Computed values

Nb₃B₄ (space group Immm)
functional: SCAN
remark: doubtful: it includes the strain energy of another functional's geometry
energy of formation: -0.80 eV per atom

BaSb₃ (space group P2₁/c), -1.2% biaxial strain in the (001) plane
functional: DFT-HSE06
calculated band gap: 0.89 eV